Calculated properties

When C4H16CaCl2N8O4 in P21/c, No. 14 is calculated with r2SCAN+rVV10, the Cl quadrupolar coupling magnitude is 3.89 MHz and the highest-frequency Cl NQR line is 2.17 MHz.

When Li2Tl3NpS6 in C2/m, No. 12 is calculated with r2SCAN meta-GGA, the E_form is -0.9 eV atom⁻¹.